isolated ZnO(0001) slab of 7 cation planes built from the P6_3mc wurtzite phase, 2×2 cell, with 2 × (OH⁻ added on the positive face and H⁺ added on the negative face), doped with 2 N for O and 1 O vacancy per 36 Å² cell, dopants in the outermost cation layer at the polarization's positive face by PBEsol on r²SCAN+rVV10 geometries (remark: the same calculation in r2SCAN+rVV10 missed its lab check; unsure, as the film's gap is nearly or fully closed in r2SCAN+rVV10 with the dopants in the middle) → segregation energy (mid-slab reference, negative values favourable) -1.791 eV per N
6-cation-layer rutile (P42/mnm) TiO₂(110) slab in vacuum, 2×1 cell, bare, doped with 2 N for O and 1 O vacancy per 38 Å² cell, dopants in the outermost cation layer by PBEsol on r²SCAN+rVV10 geometries (remark: the same calculation in r2SCAN+rVV10 missed its lab check) → segregation energy (mid-slab reference, negative values favourable) -0.389 eV per N
a free-standing (-111) film of 6 cation layers cut from monoclinic (P21/c) ZrO2, with 2 H2O taken up on each face, doped with 2 N for O and 1 O vacancy per 44 Å² cell, dopants in the outermost cation layer by LDA on r²SCAN+rVV10 geometries (remark: the same calculation in r2SCAN+rVV10 missed its lab check) → segregation energy (mid-slab reference, negative values favourable) -1.876 eV per N
unsupported 6-cation-layer Hf₀.₅Zr₀.₅O₂ (1̄11) slab cleaved from the monoclinic P21/c phase, Hf and Zr in alternate planes, with 2 H2O taken up on each face, doped with 2 N for O and 1 O vacancy per 44 Å² cell, dopants in the outermost cation layer at the face with the higher vacuum level before doping by r²SCAN+rVV10 (remark: this method missed its lab check) → segregation energy (mid-slab reference, negative values favourable) -2.077 eV per N